According to rev-vdW-DF2, decomposition of surface-bound cyclo[CH(SiH2)CHCHCHCH] to surface cyclopentadienyl and surface SiH2 on Mo5Si3(110) terminated by Si has a stretched Si-C bond length in the TS geometry (bond breaking) of 2.88 angstrom, an absolute value of the transition-state imaginary frequency, frozen slab of 135 1/cm, a Bader charge on the adsorbate in the transition state (net) of -1.09 e and a zero-point energy correction to the forward activation energy of -0.07 eV.
According to rev-vdW-DF2, the dissociation of adsorbed cyclo[CH(SiI3)CHCHCHCH] into adsorbed Cp and SiI3 on the Si-terminated (10-11) surface of hexagonal MoSi2 has a stretched Si-C bond length in the TS geometry (bond breaking) of 2.71 angstrom, an absolute value of the transition-state imaginary frequency, frozen slab of 62 1/cm, a Bader charge on the adsorbate in the transition state (net) of -1.12 e and a zero-point energy correction to the forward activation energy of -0.05 eV.